First-principles data

| Compound | Symmetry | System | Functional | Lattice thermal conductivity [W/(m K)] | Isotopically pure lattice thermal conductivity [W/(m K)] | Lattice thermal conductivity in 100 nm grains [W/(m K)] | Lattice thermal diffusivity [mm²/s] | Isochoric heat capacity [MJ/(m³ K)] | Heat capacity weighted anharmonic linewidth percent of frequency |
|---|---|---|---|---|---|---|---|---|---|
| Sr3BiN | Pm-3m | at 600 K | r2SCAN+rVV10 | 1.5 | 1.5 | 1.3 | 1.0 | 1.45 | 7.2 |